Computed values

(100)-oriented O6Sc2U surface in P42/mnm
functional: r2SCAN
E_surf: 1.2 J/m^2

Co3NiSi8 in Pm-3m
functional: r2SCAN
λep⟨(ħω)²⟩: 368 meV²
logarithmic average phonon frequency ω_log in r2SCAN, including any spin-orbit correction: 28.7 meV